First-principles data

At the DFT-PBEsol level, a cluster of 6 Zn atoms on adsorbate-free Ge(100) in the p(2×2) buckled-dimer reconstruction (unreacted with the surface) (remark: the same calculation in r2SCAN+rVV10 missed its lab check; may include a change of the surface itself; an atom lies within the surface) shows a total energy difference, heaped or upright configuration minus flat-lying configuration of 0.72 eV. At the HSE06+D3(BJ)//r2SCAN+rVV10 level, rhenium cluster (n = 4) on a monolayer WS2 support (unreacted with the surface) (remark: the same calculation in r2SCAN+rVV10 missed its lab check; rests on an intact structure that is metastable against reacting with the surface) shows a total energy difference, heaped or upright configuration minus flat-lying configuration of -1.00 eV. According to r2SCAN+rVV10, In_6 cluster on the clean TiC(100) surface (unreacted with the surface) (remark: this method missed its lab check; a larger cell may hold a lower, longer shape) has a total energy difference, heaped or upright configuration minus flat-lying configuration of 0.27 eV. According to DFT-PBEsol, Zn5 supported on trimethylsilylated α-cristobalite SiO2(101) with OSiMe3 and OH surface densities of 2.4 and 2.4 nm⁻², respectively (unreacted with the surface) (remark: the same calculation in r2SCAN+rVV10 missed its lab check; an atom lies within the surface; the flat form may be barely stable, or a saddle; the flat form isn't level) has a total energy difference, heaped or upright configuration minus flat-lying configuration of -0.64 eV. At the r2SCAN+rVV10 level, a 6-atom indium cluster on oxygen-covered Mo(110) (1/2 monolayer, three-fold hollows, 2×1) (unreacted with the surface) (remark: this method missed its lab check; a larger cell may hold a lower, longer shape) shows a total energy difference, heaped or upright configuration minus flat-lying configuration of 0.61 eV. At the rev-vdW-DF2 level, a supported cluster of 3 rhenium atoms on bare β-Si3N4(0001) (unreacted with the surface) (remark: the same calculation in r2SCAN+rVV10 missed its lab check; the surface is metastable, as it has a lower form) shows a total energy difference, heaped or upright configuration minus flat-lying configuration of 1.49 eV. According to DFT-PBEsol, 5-atom Pd cluster on the Al(111) surface (unreacted with the surface) (remark: the same calculation in r2SCAN+rVV10 missed its lab check; a larger cell may hold a lower, longer shape; rests on an intact structure that is metastable against reacting with the surface) has a total energy difference, heaped or upright configuration minus flat-lying configuration of 1.42 eV. At the RPBE level, 5-atom Mn cluster on the Ir(111) surface (unreacted with the surface) (remark: the same calculation in r2SCAN+rVV10 missed its lab check) shows a total energy difference, heaped or upright configuration minus flat-lying configuration of 1.27 eV.